DFT results

Crystal  Symmetry  Functional  Minimum pair distance r_min (H atoms omitted) [Å]
Sn3Ge4  C2/m  r2SCAN meta-GGA  2.472
SnGe  P21  HSE06 hybrid DFT  2.502
ordered Sn₀.₂Ge₀.₄Si₀.₄  C2/m  HSE06 hybrid DFT  2.354
Sn2GeSi2  C2/m  DFT (PBEsol)  2.355
SnGe3  P2/m  r2SCAN meta-GGA  2.448